First-principles data

PET-MAD-S 1.6 (machine-learned potential) predicts that MoW2ZrS6Te2 (space group Imm2, #44) (remark: doubtful: it includes the strain energy of another functional's geometry) has an enthalpy of formation of -0.9 eV atom⁻¹.
GGA-PBEsol predicts that Au4GeBi2 (space group P21/m, #11) has an enthalpy of formation of 0.0 eV atom⁻¹.
PET-OMat-S (machine-learned potential) gives Y2ZrRh3 (space group P-3m1) an enthalpy of formation of -0.8 eV atom⁻¹.
rVV10 predicts that AlB2N2P (space group P3m1) has an enthalpy of formation of -0.5 eV atom⁻¹.
GGA-PBEsol gives Cs2KCr3Te6 (space group C2/m) an enthalpy of formation of -0.5 eV atom⁻¹.
revTPSS predicts that Y2AlCo3 (space group R-3m, #166) (remark: doubtful: it includes the strain energy of another functional's geometry) has an enthalpy of formation of -0.2 eV atom⁻¹.
vdW-DF3-opt2 gives BiAsS3 (space group Pnma, #62) (remark: doubtful: it includes the strain energy of another functional's geometry) an enthalpy of formation of -0.3 eV atom⁻¹.
r²SCAN predicts that Ag8Sb (space group I4/mmm) has an enthalpy of formation of 0.0 eV atom⁻¹.
PET-OMat-S (machine-learned potential) predicts that SnPtTa4Te12 (space group P-1, #2) (remark: doubtful: it includes the strain energy of another functional's geometry) has an enthalpy of formation of -0.3 eV atom⁻¹.
MACE-MPA-0 (machine-learned potential) predicts that BaSrCa4O6 (space group C2/m) has an enthalpy of formation of -2.9 eV atom⁻¹.
OFR2 gives Hf2FeCo6 (space group C2/m) (remark: doubtful: it includes the strain energy of another functional's geometry) an enthalpy of formation of -0.2 eV atom⁻¹.
optB88-vdW gives Zr2TaMoC4 (space group R3m, #160) (remark: doubtful: it includes the strain energy of another functional's geometry) an enthalpy of formation of -0.7 eV atom⁻¹.
HSE predicts that Sc3GaO (space group Cmcm, #63) (remark: doubtful: it includes the strain energy of another functional's geometry) has an enthalpy of formation of -1.6 eV atom⁻¹.
PBEsol+D3(BJ) gives GaAlSSe2 (space group Cc, #9) (remark: doubtful: it includes the strain energy of another functional's geometry) an enthalpy of formation of -0.8 eV atom⁻¹.
GGA-PBEsol predicts that KMnSb (space group P4/nmm, #129) (remark: not the ground state) has an enthalpy of formation of -0.1 eV atom⁻¹.
MACE-MPA-0+D3(BJ) (machine-learned potential) predicts that LaSeS (space group Cm, #8) has an enthalpy of formation of -1.8 eV atom⁻¹.
r²SCAN gives BaLaZrTiN5 (space group I4/mmm) an enthalpy of formation of -1.4 eV atom⁻¹.
AM05 predicts that MnNbO4 (space group I-4m2) (remark: doubtful: it includes the strain energy of another functional's geometry) has an enthalpy of formation of -2.2 eV atom⁻¹.
r²SCAN+D3(BJ) gives Ti2Sn3SSe9 (space group Cm, #8) (remark: doubtful: it includes the strain energy of another functional's geometry) an enthalpy of formation of -0.7 eV atom⁻¹.
PET-OMat-S+D3(BJ) (machine-learned potential) predicts that Bi5As3Te6 (space group Pm, #6) has an enthalpy of formation of -0.1 eV atom⁻¹.
rev-vdW-DF2 predicts that PtTa2S6 (space group C2/m, #12) has an enthalpy of formation of -1.1 eV atom⁻¹.
HSE predicts that Ti3V2C5 (space group C2/m) (remark: doubtful: it includes the strain energy of another functional's geometry) has an enthalpy of formation of -0.8 eV atom⁻¹.
HSE gives AlIn5Sb6 (space group P31m, #157) an enthalpy of formation of -0.2 eV atom⁻¹.
r²SCAN gives Sc3Zn2Ga (space group P4/mmm, #123) an enthalpy of formation of -0.5 eV atom⁻¹.
GGA-PBEsol predicts that TiV (space group P4/nmm, #129) has an enthalpy of formation of 0.0 eV atom⁻¹.
r²SCAN gives Co4NiCu2 (space group C2/m, #12) an enthalpy of formation of 0.1 eV atom⁻¹.
r²SCAN gives EuIr2 (space group Fd-3m, #227) an enthalpy of formation of -0.6 eV atom⁻¹.
LDA predicts that VCo5 (space group Cmmm, #65) (remark: doubtful: it includes the strain energy of another functional's geometry) has an enthalpy of formation of -0.1 eV atom⁻¹.
BEEF-vdW predicts that CuGaAl (space group P4/nmm) (remark: doubtful: it includes the strain energy of another functional's geometry) has an enthalpy of formation of -0.1 eV atom⁻¹.
PET-OMat-S (machine-learned potential) predicts that Sn2SiGeN4 (space group Cm) has an enthalpy of formation of -0.2 eV atom⁻¹.
HSE gives ScTlGeCl6 (space group P312, #149) an enthalpy of formation of -1.6 eV atom⁻¹.
r²SCAN predicts that Sn3Ge3Se4Te2 (space group Cm, #8) (remark: doubtful: it includes the strain energy of another functional's geometry) has an enthalpy of formation of -0.2 eV atom⁻¹.